Computed values

## amorphous mixed oxide of indium, gallium and zinc in the atomic proportions 4:1:1, In atom (bonded to 6 O; 3.87 Å from the defect) at an O vacancy (charge +2; the missing O was bonded to 2 In and 2 Zn; nearest metals In at 2.0 Å, Zn at 2.4 Å, In at 2.7 Å, Zn at 2.8 Å and In at 3.4 Å)
LAK on r2SCAN geometries results
remark: such values missed their lab check, which had only other elements; a learned potential made the glass; includes a lasting rearrangement of the glass
quadrupole coupling C_Q of ¹¹⁵In: 113 MHz